Calculated properties

Q: What does r²SCAN give for Cs2Hg(TeO3)2 (C2/m)?
A: The ρ is 5.77 g/cc, the decomposition energy ΔE_d (compound minus competing phases) is 42 meV per atom and the cohesive energy is 3.38 eV/atom.

Task: estimate the r²SCAN result for CrNiC (Pnma).
Answer: maximum local moment m_max 1.51 μ_B, μ_0M 0.00 T, magnitude of the spin polarisation of the Fermi-level density of states 0.00 % and E(lowest non-FM order) − E(FM) -9 meV per magnetic atom

Q: What does r²SCAN give for BaBiCuF7 (P4/nmm, No. 129)?
A: The magnetic moment is 0.00 μB per atom.

Q: What does r²SCAN+rVV10 give for Bi2WO7 (C2, No. 5)?
A: The V/N is 14.0 Å³ per atom.

Task: estimate the r²SCAN+rVV10 result for Y2TiSnO6 (P21/m, No. 11).
Answer: V/N 14.1 Å³ per atom

Q: What does r²SCAN+U give for TiO2-II?
A: The theoretical minimum direct band gap is 3.20 eV.
As measured, TiO2 (anatase, I41/amd) has a smallest direct gap of 3.5 eV.

Q: What does r²SCAN+rVV10 give for ZrSnS4 (P2/c)?
A: The V/N is 23.3 Å³ per atom.

Task: estimate the HSE result for Mn2Fe4O3(PO4)3 (C2/c).
Answer: HSE06 mean altermagnetic band splitting 0.189 eV

Q: What does r²SCAN+rVV10 give for Sc3Zr5Si3P5S32Cl2 (P1, No. 1)?
A: The ΔH_f is -1.15 eV/atom.

Task: estimate the diffusion Monte Carlo on cohesion (with LDA's fixed nodes) result for ScClF6 (Cmcm, No. 63).
Answer: cohesive energy E_coh from diffusion quantum Monte Carlo 3.66 eV/atom

Task: estimate the r²SCAN+U result for CaLaMnTaO6 (P21, No. 4).
Answer: bulk modulus K 151 GPa

Task: estimate the r²SCAN+rVV10 result for WAl2As4 (P21, No. 4).
Answer: magnetic moment 0.00 μB per atom

Q: What does r²SCAN give for Li3BaHoO4 (Pnma)?
A: The ρ is 5.63 g/cc and the decomposition energy ΔE_d (compound minus competing phases) is 70 meV per atom.

Q: What does r²SCAN+DMFT at 600 K with a fixed double counting give for L12 Fe3Ga (double counting: fixed, bands: r2scan, kelvin: 600)?
A: The magnetic-ion share of the DMFT DOS at the gap edge where that share is smaller (0 if gapless or if a wide band sets the gap) is 0.00 % and the average long-lived magnetic moment of the Fe atoms from DMFT is 1.70 μ_B.

Task: estimate the r²SCAN result for TlAgF4 (I41/a).
Answer: theoretical band gap E_g 0.00 eV

Task: estimate the r²SCAN result for Sc3V3CH (Cm).
Answer: V/N 15.2 Å³ per atom